Computed values

| Formula | Symmetry | Theory | Remark | Elastic Debye temperature θ_D [K] |
|---|---|---|---|---|
| ZrIr5 | P2/m | PBEsol | - | 410.6 |
| Ca5LaN4 | C2/m | PBEsol | - | 401.4 |
| SnPbTi2O6 | I4mm | r2SCAN | - | 362.9 |
| Ag2GeS3 | Cc | PBEsol | - | 221.4 |
| W2Al | P-3m1 | PBEsol | - | 354.9 |
| ordered Ga0.8Al0.2P0.2Sb0.8 | Imm2 | PET-OMAD-S (machine-learned potential) | - | 259.9 |
| Mg4La2NdAg4 | Immm | PET-OMat-S (machine-learned potential) | - | 166.1 |
| V2Se3 | Cm | PBEsol | - | 328.3 |
| Mn6Fe5Ge | Cmmm | PET-OMat-S (machine-learned potential) | - | 440.7 |
| NbTa2NiAl8 | Fmmm | SevenNet-0 (machine-learned potential) | - | 297.0 |
| Sr2ScAgTe4 | P2/m | PBEsol | - | 202.1 |
| ordered LiBa0.5Sr0.25Ca0.25P | C2/m | r2SCAN | - | 368.7 |
| Rb2CdSnTe4 | I-42m | PBEsol | - | 134.8 |
| Zr3Sc5Pb8 | Cm | PET-OMAD-S (machine-learned potential) | - | 181.0 |
| Hf3ZrMn2GaSb2 | Amm2 | PET-OMat-S (machine-learned potential) | not the ground state | 204.4 |
| RuRhCr2P4 | Pm | MACE-MPA-0 (machine-learned potential) | not the ground state | 501.1 |
| Rb8SeSTe2 | P2/m | r2SCAN | - | 127.3 |
| V3C2 | P4/mbm | PBEsol | - | 864.7 |
| FeAuSb4 | P21/c | r2SCAN | - | 247.3 |
| FeCo3Sn4 | Im-3m | SevenNet-0 (machine-learned potential) | - | 171.1 |
| La2CoPtGe4 | Amm2 | PBEsol | - | 300.3 |
| TiRh6Al5 | Cmmm | PBEsol | - | 444.4 |
| Sc5GeSe5 | C2/m | PBEsol | - | 376.8 |
| CdPb3SSeTe2 | Fmmm | PET-OMAD-S (machine-learned potential) | - | 171.7 |
| ordered In0.5Ga0.5As | Cmmm | r2SCAN | - | 245.2 |
| ScRhCu2 | I4/mmm | LDA | - | 411.3 |
| ordered InAs0.8Sb0.2 | Imm2 | PET-OMAD-S (machine-learned potential) | - | 220.0 |
| ordered NbCoSi0.5Ge0.5 | P-4m2 | HSE06 | - | 536.3 |
| Li2RaGeSe4 | I-42m | PBEsol | - | 207.0 |
| Ta2NbP | Cmcm | PBEsol | - | 368.4 |
| ordered CdGeP1.5As0.5 | C2 | PBEsol | - | 312.1 |
| Ga5Al2N5P2 | Cm | PET-MAD-S 1.6 (machine-learned potential) | - | 588.3 |